DFT results

W4TeS7 (Pm) / HSE06+D3(BJ) / atomic volume: 18 Å³ per atom
La$_{2}$RuIrP$_{2}$O$_{2}$ (#115), neutral V$_\text{O}$ (site 2 of 2), 32-atom cell / r²SCAN / average outward breathing displacement of the defect's nearest neighbours: 0.152 angstrom / maximum host-atom displacement: 0.160 angstrom
Be$_{2}$CuGaS$_{4}$ (#121) / HSE12s / theoretical energy band gap: 3.5 eV
Zr3RhGa5 (P-62m), (10-10) surface, 11.4 Å film / HISS / vacuum work function: 3.7 eV
monoclinic LaAlGeO₅ (C2/c, #15), neutral O vacancy (VO) (next to 1 Ge), 48-atom cell / r²SCAN / average outward breathing displacement of the defect's nearest neighbours: -0.262 angstrom / maximum host-atom displacement: 0.343 angstrom
Ti$_{5}$Mo$_{3}$Al$_{4}$N$_{4}$ (#156), Cd$_\text{Al}$ (site 1 of 4), 25% Cd / optB86b-vdW / density of states within about 0.4 eV of the Fermi energy: 0.606 states/eV per atom
Ni2As (Fm-3m), (111) surface, 12.5 Å film / r²SCAN / vacuum work function: 4.8 eV
Sc5Ir4Ga (P4/mmm), neutral Sc-on-Ir antisite (site 1 of 2), 40-atom cell, from the pure elements / PBEsol (remark: doubtful) / energy of formation: 2.4 eV
AgZn$_{2}$GaO$_{4}$ (#121), (100) facet, 7.2 Å film / SevenNet-0 (machine-learned potential) / surface energy per unit area: 1.0 J/m^2
SrAu$_{2}$Ga (#194), (11$\bar{2}$0) facet, 11.3 Å film / PBEsol / surface energy per unit area: 0.8 J/m^2
InSb3Se2Te4 (Pm) / r2SCAN+D3(BJ) / formation energy from the elements: -0.2 eV atom⁻¹
NbPt3Al2 (P4/mmm) / EV93 / density of states within about 0.2 eV of the Fermi energy: 0.498 states/eV per atom
CdPbAsP (#9), (010) facet, 8.6 Å film / PBEsol / surface energy per unit area: 0.5 J/m^2
MgCd$_{2}$Te$_{3}$ (#9), Ga$_\text{Cd}$ (site 2 of 2), 1 in 12 / HSE06 (remark: doubtful) / energy of substitution: 1.4 eV
MnAu$_{8}$Cu$_{2}$ (#12) / AM05 / net magnetization: 0.4 μB/atom
ordered Ge$_{0.8}$Si$_{0.2}$ (#8), P$_\text{Si}$ (site 2 of 2), 1 in 6 / PBEsol / energy of substitution: 0.5 eV